Simulation summary

compound	symmetry	functional	formation energy [eV/atom]
Zr3NiPd3As4	Pm	r2SCAN meta-GGA	-0.90
rhombohedral KNa2SbCl6	R3, no. 146	r²SCAN+rVV10	-1.74
tetragonal Rb2CeBr2Cl4	I4/mmm, no. 139	r²SCAN+rVV10	-2.21
tetragonal Ba-Sr-Cu compound BaSr2Cu2	P4/mbm, no. 127	r2SCAN meta-GGA	0.04
tetragonal Hf-Ti-Zn compound Hf3TiZn2	P4mm, no. 99	r2SCAN meta-GGA	-0.19
cubic Zn-In compound ZnIn7	Fm-3m, no. 225	r2SCAN meta-GGA	0.06
monoclinic zirconium titanium silicide Zr2Ti3Si4	P2_1/c, no. 14	r2SCAN meta-GGA	-0.96
V6NiRh5	Immm	r2SCAN meta-GGA	-0.37